Compound; System; Functional; Remark; Result
single-silanol-terminated (101) surface of α-cristobalite SiO₂ with a hydroxyl density of 4.9 nm⁻²; etch step (*O)3SiCl + HF(g) + H2O(g) → (*O)2SiClF + *OH + H2O(g) (HF breaking the Si-O back bond, with H2O as the proton's relay), computational cell spanning 1.63 nm² in the surface plane; HSE06-D3(BJ)//r²SCAN+rVV10 with a ωB97M-V cluster correction; "r2SCAN+rVV10 missed its lab check on barriers; a higher saddle may lie on the way; a lower path may exist"; "activation energy from the adsorbed state 1.60 eV; TS energy relative to isolated reactants 0.34 eV; E_a,rev (from adsorbed products) 0.52 eV"
Si(100)-(2×1) slab fully Cl-capped at the dimers, one Cl per dimer atom; "etch step (*Si)SiCl3 + *Si-Cl → *Si-*Si + SiCl4(g) (SiCl4 leaving, with a neighbour's Cl; once the site has reacted with 2 Cl2), simulation cell with a 1.18 nm² cross-section parallel to the surface"; HSE06-D3(BJ)//r²SCAN+rVV10; "r2SCAN+rVV10 missed its lab check on barriers; includes the strain of a crowded layer"; "activation energy 0.50 eV; reverse activation barrier relative to the adsorbed products 1.02 eV; overall barrier including desorption (largest rise from any state to a later one) 0.50 eV"